At the r²SCAN+rVV10 level, lanthanum gallium phosphide (LaGa2P3) in P21/m, #11 shows a magnetic moment per atom of 0.00 μB/atom. According to r²SCAN, In2CuSi2N5 in C2, #5 has a magnetic moment per atom of 0.00 μB/atom. According to r²SCAN, indium molybdenum nitride (InMo3N5) in Pmm2, #25 has a magnetic moment per atom of 0.01 μB/atom. According to r²SCAN+U, titanium tungsten oxide (TiW2O6) in P21/c, #14 (remark: the magnetic order is undecided) has a magnetic moment per atom of 0.44 μB/atom.